Computed values

DFT-r2SCAN predicts that gamma-TiH (space group P42/mmc) (-1.2% biaxial strain in the (001) plane) has a cell parameter a of 2.914 Å, a c-axis lattice parameter of 4.613 Å, a mass per unit volume of 4.143 g cm⁻³, an average nearest-neighbor distance of 1.858 Å, a minimum first-shell coordination distance d_min of Ti of 1.858 Å and a distance from Ti to its farthest first-shell neighbor of 1.858 Å. DFT-PBEsol gives WMoN2 (space group Pmm2) a compression modulus of 387 GPa. MACE-MPA-0 (machine-learned potential) predicts that Ba3SrSn4O12 (space group Pmm2) (-2.4% uniaxial strain along [100]) has an energy difference ΔE with respect to the unstrained lattice of 5.567 meV/atom and a uniaxial stress (+ tensile, − compressive) of -5.212 GPa. DFT-r2SCAN predicts that HgO (space group P63mc) (remark: doubtful: it relaxed to a cell whose proportions differ from the given one's by over 8%) has a relative energy vs. the sphalerite-type polymorph of -18.46 meV/atom. DFT-r2SCAN gives a 2D form of Ta3NbS8 a lowest optical phonon frequency at Γ (imaginary shown as negative) of 98.59 cm^-1. HSE06@PBE gives Ga2InP3 (space group P3m1) (biaxially strained by -2.25% in the (0001) plane) a computed lowest direct bandgap of 1.856 eV. r²SCAN+D3(BJ) predicts that HfZrTa2Te8 (space group P2/m) (uniaxial strain ∥ [010]: -1.2%) has a volume of 28.5 Å^3/atom. PET-OMat-S (machine-learned potential) gives RuNiGe4 (space group R-3m) a VRH shear modulus G of 22.46 GPa, a Hill-averaged Young's modulus of 63.45 GPa, a c11 of 146.3 GPa, a c12 of 113.4 GPa, a c13 of 97.97 GPa and a c33 of 173.3 GPa.